Within r2SCAN+rVV10, CsRbAgCl4 (cesium rubidium silver chloride) (Cmcm) is found to have a nearest-neighbour Ag–Cl distance of 2.52 angstrom, a nearest-neighbour Rb–Cl distance of 3.34 angstrom and a nearest-neighbour Cs–Cl distance of 3.35 angstrom.
Within r²SCAN, La2IrPdAs2O2 (P-4m2) is found to have a Fermi-level DOS including spin-orbit effects of 0.41 per eV per atom.
Within r2SCAN+U, CsNpCl6 (R-3m) is found to have a number of electrons in occupied 5p states per Cs atom of 6.0, a barycentre of the filled part of the Cs 5p band referenced to the valence band edge Ev of -6.12 eV, a number of electrons in occupied 6d states per Np atom of 2.4, a number of electrons in occupied 5f states per Np atom of 3.7, a barycentre of the filled part of the Np 5f band referenced to the valence band edge Ev of -1.19 eV and a number of electrons in occupied 3p states per Cl atom of 5.3.
Na3Mn2TiSe6 (sodium manganese titanium selenide) (C2/m) was studied in r²SCAN, where its EFG Vzz (Mn) equals 0.34 ×10²¹ V/m², its Mn quadrupolar asymmetry parameter ηQ equals 0.68, its absolute value of eQV_zz/h at the manganese nucleus equals 2.69 MHz, its Mn NQR frequency ν_NQR (highest line) equals 0.750 MHz, its EFG Vzz (Ti) equals -0.93 ×10²¹ V/m² and its Ti quadrupolar asymmetry parameter ηQ equals 0.13.
chalcopyrite-type GeP2Zn was studied in r²SCAN, where its r2SCAN band gap without spin-orbit coupling equals 1.43 eV. In the lab, GeP2Zn (I-42d) shows a band gap of 2.2 eV (chalcopyrite, 298 K).
Within r²SCAN, Na5NpO6 (sodium neptunium oxide) (C2/m) is found to have a C44 of 30.9 GPa, a C55 of 39.8 GPa, a C66 of 40.7 GPa, a C15 of 11.8 GPa, a C25 of -1.6 GPa and a C35 of 4.8 GPa.
Within r²SCAN, Li6AsS5At (P1) is found to have an energy above the hull (EAH) of 0.0 meV atom⁻¹, a calculated density of 2.95 g/cm³ and a formation energy with SOC of -1.101 eV/atom.
Within r2SCAN+rVV10, LiBa2UTe5 (lithium barium uranium telluride) (Cmc21) is found to have a nearest-neighbour Li–Te distance of 2.68 angstrom, a nearest-neighbour U–Te distance of 2.90 angstrom and a nearest-neighbour Ba–Te distance of 3.36 angstrom.
PbLu2Te4 (P2/m) was studied in r2SCAN shifted to the HSE06 gap + SOC, where its refractive index n (λ → ∞) equals 3.16, its ε_inf equals 9.99, its index of refraction n for 589 nm light equals 3.81, its long-wavelength birefringence equals 0.109, its double refraction for 589 nm light equals 0.211 and its direct-transition absorption onset at α = 1 × 10⁴ cm⁻¹ equals 1.54 eV.
Within r2SCAN+rVV10, Rb3Np3ZrSe8 (R-3m) is found to have a magnetization of 0.28 T.
Within r²SCAN, YAg6Al2 (P4/mmm) is found to have an interband contribution to ε2 at 0.5 eV of 105, an interband contribution to ε2 at 0.75 eV of 69, an interband contribution to ε2 at 1 eV of 37, an interband contribution to ε2 at 1.25 eV of 27, an interband contribution to ε2 at 1.5 eV of 16 and an interband contribution to ε2 at 2 eV of 9.5.
Within HSE06, CaY2F8 (C2/m) is found to have a theoretical energy gap of 9.35 eV.
Within r2SCAN+rVV10 shifted to the HSE06 gap, C5H5CuN4 (Pca21) is found to have an a-axis refractive index at 589 nm of 2.07, a refractive index nb at 589 nm of 2.14 and a n (E ∥ c, λ = 589 nm) of 1.82.
Within r2SCAN+rVV10 shifted to the HSE06 gap, Cs4GeS6Si (Cm) is found to have a direct-transition absorption onset at α = 1 × 10⁴ cm⁻¹ of 3.89 eV, a theoretical absorption onset relative to the band gap of 0.22 eV, a direct-transition absorption onset at α = 10 × 10⁴ cm⁻¹ of 4.54 eV, a coefficient of direct absorption for 589 nm light of 0.00 per μm and an ideal solar cell efficiency for a 0.5 μm thick absorber with direct absorption only of 0.2 %.
CuNiSnS4 (copper nickel tin sulfide) (Imma) was studied in r²SCAN, where its average net Bader charge per Cu atom equals 0.62 e, its average net Bader charge per Ni atom equals 0.83 e, its average net Bader charge per Sn atom equals 1.69 e and its average net Bader charge per S atom equals -0.78 e.
Within r2SCAN+rVV10, RaGa2I8 (radium gallium iodide) (C2/m) is found to have an EFG Vzz (Ra) of -18.5 ×10²¹ V/m², a Ra quadrupolar asymmetry parameter ηQ of 0.08, an EFG Vzz (Ga) of 1.70 ×10²¹ V/m², a Ga quadrupolar asymmetry parameter ηQ of 0.82, an absolute value of eQV_zz/h at the gallium nucleus of 7.02 MHz and a Ga NQR frequency ν_NQR (highest line) of 3.89 MHz.
Within r²SCAN, Sm4Mg3Co2 intermetallic (P2/m) is found to have an EFG Vzz (Co) of 3.56 ×10²¹ V/m², a Co quadrupolar asymmetry parameter ηQ of 0.58, an absolute value of eQV_zz/h at the cobalt nucleus of 36.2 MHz and a Co NQR frequency ν_NQR (highest line) of 7.48 MHz.
Within r²SCAN, Sc4Ru3Cu (P4/mmm) is found to have a C_abs/V of a small sphere in water (400–700 nm) of 16 μm²/μm³ and a C_abs/V of a small sphere in water (700–1350 nm) of 6.5 μm²/μm³.
ScZnInGa intermetallic (Pmmm) was studied in r²SCAN, where its formation energy equals -0.43 eV/atom.
AsPPt (P21/c) was studied in r²SCAN, where its C46 equals -23.2 GPa.
Within r2SCAN+rVV10, Pt3AlO8 (platinum aluminum oxide) (R-3m) is found to have an average net Bader charge per Pt atom of 1.69 e, an average net Bader charge per Al atom of 2.57 e and an average net Bader charge per O atom of -0.95 e.
K3Y2PuSe6 (potassium yttrium plutonium selenide) (C2/m) was studied in r2SCAN+rVV10, where its number of electrons in occupied 4p states per Se atom equals 4.8 and its barycentre of the filled part of the Se 4p band referenced to the valence band edge Ev equals -2.37 eV.
CaInBr3 (Cmcm) was studied in HSE06, where its theoretical energy gap equals 3.75 eV.
La3Ni3Ir intermetallic (Cmcm) was studied in r²SCAN, where its C_abs/V of a small sphere in water (400–700 nm) equals 13 μm²/μm³ and its C_abs/V of a small sphere in water (700–1350 nm) equals 4.4 μm²/μm³.